Computed values

rhombohedral Mg2Pd3Sn2 (space group R3m, no. 160); SCAN; mean density of states in a window of roughly ±0.4 eV centred on E_F: 0.364 states/eV per atom